Compound & Symmetry & Case & Method & Remark & Result \\
\hline
B4N3As & Pmm2, No. 25 & (100) plane strained biaxially by +1% & MACE-MPA-0 (machine-learned potential) & - & elastic strain energy 2.979 meV per atom; half-trace of the in-plane stress tensor (compression negative) 6.090 GPa \\
ordered W0.5Mo0.5SSe & P-6m2, No. 187 & (0001) plane strained biaxially by +1.5% & PET-OMAD-S+D3(BJ) (machine-learned potential) & - & elastic strain energy 6.517 meV per atom; half-trace of the in-plane stress tensor (compression negative) 3.881 GPa \\
Ag6GaSn & Pmm2, No. 25 & (001) plane strained biaxially by +3% & DFT (PBEsol) & doubtful & elastic strain energy 12.36 meV per atom \\
Ba2SrPbO & P4/mmm, No. 123 & (001) plane strained biaxially by +2.4% & DFT (PBE) & doubtful & elastic strain energy 5.777 meV per atom \\
Sc5InN6 & C2/m & -0.5% biaxial strain in the (100) plane & DFT (PBEsol) & - & elastic strain energy 0.889 meV per atom; half-trace of the in-plane stress tensor (compression negative) -2.292 GPa \\
GeSc2Te4 & I-4m2, No. 119 & (001) plane strained biaxially by +0.8% & MACE-MPA-0 (machine-learned potential) & - & elastic strain energy 1.278 meV per atom; half-trace of the in-plane stress tensor (compression negative) 0.844 GPa \\
ordered Sn0.25Ge0.125Si0.625 & R3m, No. 160 & (100) plane strained biaxially by +1% & DFT (PBEsol) & - & elastic strain energy 2.146 meV per atom; half-trace of the in-plane stress tensor (compression negative) 1.476 GPa \\
Li8HfO6 & R-3 & +1.5% biaxial strain in the (0001) plane & MACE-MPA-0+D3(BJ) (machine-learned potential) & - & elastic strain energy 2.704 meV per atom; half-trace of the in-plane stress tensor (compression negative) 3.226 GPa \\
BiSbSeTe2 & - & isolated sheet, +0.5% in-plane biaxial strain & DFT (PBEsol) & - & elastic strain energy 0.379 meV per atom; avg. in-plane σ2D (tension > 0) 0.398 N/m \\
Ta2Nb3VN6 & P3m1, No. 156 & [1-100] axis strained uniaxially by +1% & DFT (PBEsol) & - & elastic strain energy 1.533 meV per atom; uniaxial normal stress (compression negative) 5.065 GPa \\
Al2PBi & R-3m, No. 166 & (0001) plane strained biaxially by +2.4% & optB88-vdW & doubtful: it includes the strain energy of another functional's geometry & elastic strain energy -1.772 meV per atom \\
ordered PbS0.5Se0.5 & R-3m, No. 166 & (0001) plane strained biaxially by +1.5% & DFT (PBE) & - & elastic strain energy 3.035 meV per atom; half-trace of the in-plane stress tensor (compression negative) 1.093 GPa \\
TaO2F & P42/mmc & -3% biaxial strain in the (001) plane & DFT (PBE) & - & elastic strain energy 46.95 meV per atom; half-trace of the in-plane stress tensor (compression negative) -17.22 GPa \\
tantalum mononitride & I4_1md, No. 109 & (110) plane strained biaxially by -1.5% & DFT (PBE) & - & elastic strain energy 11.71 meV per atom; half-trace of the in-plane stress tensor (compression negative) -11.79 GPa \\
TaVSe5 & Pm, No. 6 & (001) plane strained biaxially by +2%, remaining dimensions unchanged & PET-OMat-S+D3(BJ) (machine-learned potential) & - & elastic strain energy 2.501 meV per atom; half-trace of the in-plane stress tensor (compression negative) 0.691 GPa \\
Sn4SeTe3 & P4/mmm & -3% biaxial strain in the (001) plane & DFT (PBEsol) & doubtful & elastic strain energy 27.12 meV per atom \\
ordered Ta0.5Nb0.5As0.5P0.5 & Pc, No. 7 & (010) plane strained biaxially by +0.8% & MACE-MPA-0 (machine-learned potential) & - & elastic strain energy 2.690 meV per atom; half-trace of the in-plane stress tensor (compression negative) 3.180 GPa \\
ordered Mg0.6Zn0.4O & C2/m, No. 12 & +3% [001] uniaxial strain, lateral dimensions fixed & DFT (PBEsol) & - & elastic strain energy 8.124 meV per atom; uniaxial normal stress (compression negative) 9.411 GPa \\
ilmenite-type MnSnO3 & R-3 & +3% biaxial strain in the (0001) plane & MACE-MPA-0 (machine-learned potential) & - & elastic strain energy 21.59 meV per atom; half-trace of the in-plane stress tensor (compression negative) 9.073 GPa \\
ordered Hf0.5Zr0.5O2 & Cmmm, No. 65 & +6.75% [100]/[010] shear strain & SevenNet-l3i5+D3(BJ) (machine-learned potential) & - & elastic strain energy 5.810 meV per atom; shear stress τ 2.162 GPa \\
ordered PbZr0.5Ti0.5O3 & Pmm2, No. 25 & (100) plane strained biaxially by -1.5% & DFT (PBE) & - & elastic strain energy 3.767 meV per atom; half-trace of the in-plane stress tensor (compression negative) -2.792 GPa \\
copper tungsten sulfide & P-42m, No. 111 & (001) plane strained biaxially by +3% & PBE+D3(BJ) & - & elastic strain energy 14.01 meV per atom; half-trace of the in-plane stress tensor (compression negative) 3.393 GPa \\
ordered TiSi0.5Ge0.5 & C2/m, No. 12 & +1.8% [001]/[010] shear strain & PET-OMAD-S (machine-learned potential) & - & elastic strain energy 0.971 meV per atom; shear stress τ 1.142 GPa \\
ordered NbAs0.5P1.5 & Cm, No. 8 & [001] axis strained uniaxially by -2.25% & DFT (PBE) & - & elastic strain energy 6.445 meV per atom; uniaxial normal stress (compression negative) -5.441 GPa \\